Calculations on the reaction Ru(CH3C(O)CC(CH3)O)(acac)2* → Ru(acac)2* + CH3C(O)CC(CH3)O* on Al-terminated RuAl(100) (acac: acetylacetonate) with harmonic transition-state theory on rev-vdW-DF2 (remark: this method missed its lab check on barriers) yield a log10 of the reverse rate constant in s⁻¹ at 300 °C, per site at unit coverages of -10.8. With harmonic transition-state theory on optB88-vdW//rev-vdW-DF2, we obtain for the dissociation of adsorbed CH3CHC into adsorbed CH2CHC and H on Mo/N-terminated β-Mo2N(001) (remark: the same calculation in rev-vdW-DF2 missed its lab check on barriers; the program warned about an electronic state) a log10 of the reverse rate constant in s⁻¹ at 300 °C, per site at unit coverages of 5.3.